Calculated properties

crystal & space group & functional & result \\
\hline
Sc3PS2 & P-3m1 & r2SCAN meta-GGA & elastic stiffness constant C$_{11}$ 185 GPa; elastic stiffness constant C$_{12}$ 53.4 GPa; elastic stiffness constant C$_{13}$ 69.9 GPa; elastic stiffness constant C$_{33}$ 166 GPa; elastic stiffness constant C$_{44}$ 83.6 GPa; elastic stiffness constant C$_{14}$ 24.2 GPa \\
Y$_{4}$NiSeS$_{2}$ & #10 & r2SCAN meta-GGA & elastic stiffness constant C$_{46}$ 16.4 GPa \\
RbRh$_{5}$S$_{8}$ & #12 & r2SCAN meta-GGA & elastic stiffness constant C$_{11}$ 122 GPa; elastic stiffness constant C$_{12}$ 56.4 GPa; elastic stiffness constant C$_{13}$ 48.1 GPa; elastic stiffness constant C$_{22}$ 182 GPa; elastic stiffness constant C$_{23}$ 61.2 GPa; elastic stiffness constant C$_{33}$ 116 GPa \\
Ni$_{3}$VO$_{4}$(AsO$_{4}$) & #12 & r²SCAN+U & elastic stiffness constant C$_{44}$ 79.7 GPa; elastic stiffness constant C$_{55}$ 68.4 GPa; elastic stiffness constant C$_{66}$ 69.9 GPa; elastic stiffness constant C$_{15}$ -0.8 GPa; elastic stiffness constant C$_{25}$ -0.3 GPa; elastic stiffness constant C$_{35}$ 2.0 GPa \\